First-principles data

According to r2SCAN, amorphous GeS$_{2}$ with one added Ir atom (charge +1, mean over cells) (remark: a learned potential made the glass) has a Bader charge of Ir (at the transition state of migration) of 0.12 e, a net spin moment (at the transition state of migration) of 0.0 μB, a distance from Ir to its nearest atom (at the transition state of migration) of 2.25 Å and a strain energy of the glass (at the transition state of migration) of 3.63 eV. At the harmonic transition-state theory on RPBE//rev-vdW-DF2 level, the reaction Ru(EtCp)(dmpd)* + O* → Ru(EtCp)* + CH3C(CH2)CHC(CH2)(CH3)O* on Ru(10-15) (dmpd: 2,4-dimethylpentadienyl) (remark: an adsorbate's ring lies on the surface, and has nearly left its metal; the saddle is only one stage's, and another may be higher; a lower path, on which other bonds change too, may exist; the barrier may be far too high, as the path may not begin at the reactant's lowest pose; DFT didn't follow the whole path) shows a log10 of the backward rate constant in s⁻¹ (300 °C, per site at unit coverages) of -21.7. According to LAK ΔSCF on r²SCAN geometries, a Ga atom (neighbours O at 1.88, 1.90, 1.94, 1.95 and 1.96 Å; nearest metal Ga at 2.91 Å; 2.62 Å from the defect) at interstitial H (charge +1; as a hydroxyl; nearest metals Ga at 2.3 Å, Ga at 2.5 Å, Ga at 2.6 Å, Ga at 2.7 Å and Ga at 2.9 Å) in amorphous In-Ga-O with In:Ga = 1:5 (remark: not checked against measurements; a learned potential made the glass; without the cell's charged background, about 0.2 eV higher per unit of positive charge) has a core-level Ga 2p binding-energy shift (relative to its element's mean in the defect-free film) of 0.21 eV. According to LAK with a full core hole on r²SCAN geometries, an O atom (neighbours Ga at 1.82 Å (which has 4 O), In at 2.08 Å (6 O), In at 2.14 Å (6 O)) in non-crystalline In–Ga–Zn oxide with [In]:[Ga]:[Zn] = 3:2:1 (defect-free, quenched sample 1, 1 eV broadening, energy scale calibrated to ZnO's measured peak) (remark: not checked against measurements; a learned potential made the glass) has a peak cross-section of the O K-edge absorption (1st of 4 peaks) of 0.87 Mb, a peak cross-section of the O K-edge absorption (2nd of 4 peaks) of 0.75 Mb, a peak cross-section of the O K-edge absorption (3rd of 4 peaks) of 0.75 Mb and a peak cross-section of the O K-edge absorption (4th of 4 peaks) of 0.34 Mb. According to PBEsol, NiSi$_{2}$ (space group Fm-3m) (fluorite-type structure, in tension along [100], other stresses relaxed) (remark: past the first instability in r2SCAN) has a true tensile stress (at 40% tensile strain) of 27.6 GPa, a true tensile stress (at 42.5% tensile strain) of 28.3 GPa, a true tensile stress (at 45% tensile strain) of 29.1 GPa, a true tensile stress (at 47.5% tensile strain) of 29.8 GPa, a true tensile stress (at 50% tensile strain) of 30.5 GPa and a true tensile stress (at 52.5% tensile strain) of 31.2 GPa. At the HISS + one-dimensional multiphonon theory with HSE06 coupling level, Hf substituting for Mg in rock-salt MgO (net spin 1 μB at charge +1 and 2 μB at charge 0) (remark: the carrier changes its orbital on the way; from an extrapolated curve; other routes probably dominate; such values missed their lab check badly, and real capture can be far faster) shows a direct multiphonon capture cross-section at 300 K (electron capture at charge +1) of 1.8e-18 cm². According to r²SCAN+rVV10, the reaction Zr(Me2amd)* + F* + H(Me2amd)(g) → Zr(Me2amd)2* + HF(g) (Me2amd = N,N'-dimethylacetamidinate) at a top Zr atom (originally bonded to 6 F) on (-111) surface of β-ZrF$_{4}$ (1.80 nm² cell) (remark: not checked against measurements) has a reaction energy of the ligand's uptake of 1.09 eV. According to PBEsol, randomly placed Ge atoms on Mo sites in Mo (space group Im-3m) (6.0 per 100 lattice sites) has a root-mean-square displacement of the atoms from their lattice sites of 0.03 Å and a largest principal strain against the perfect crystal at equal volume (in any cell, uncertain by up to 2 points) of 0.1 %. According to r2SCAN, interstitial Br in RuSi (space group Pm-3m) (another low site, Br takes a site of Si and pushes that atom out, Br next to 8 Ru and 7 Si, host Si displaced off the lattice sites, 0.13 Å from the nearest ideal Si site) has a shortest Br-Ru distance of 2.62 Å and a shortest Br-Si distance of 2.87 Å. According to LAK on r²SCAN geometries, an O atom (bonded to 1 In and 3 Zn at 1.97 to 2.13 Å) (the higher in coupling of 2 such) in amorphous In-Zn-O with In:Zn = 1:5 (defect-free, quenched sample 6) (remark: such values missed their lab check; a learned potential made the glass) has a quadrupole coupling C_Q of ¹⁷O of 2.08 MHz. At the rev-vdW-DF2 level, Pt(CH$_{3}$)$_{2}$(CO)$_{2}$/PtSi(011) (b < a < c setting, Si-terminated) with 2.5 H/nm² preadsorbed (1.58 nm² cell) (remark: this method missed its lab check on clean surfaces; it may split as it lands) shows an adsorption energy (negative if bound) of -1.32 eV and a change in adsorption energy from the clean surface (positive if weaker) of 0.02 eV. At the harmonic transition-state theory on rev-vdW-DF2 level, Si$_{3}$H$_{8}$* scission to SiH$_{3}$SiH$_{2}$SiH$_{2}$* + H* over Ni-terminated δ-phase Ni$_{2}$Si (100) (lattice axes b < a < c) carrying 2.9 preadsorbed CH$_{2}$CHCH$_{2}$ per nm² (1.05 nm² cell) (remark: this method missed its lab check on clean surfaces' barriers; the layer rearranges into a higher form than its reference, and a lower one may exist; an adsorbate has partly split) shows a log10 of the backward rate constant in s⁻¹ (300 °C, per site at unit coverages) of 8.9.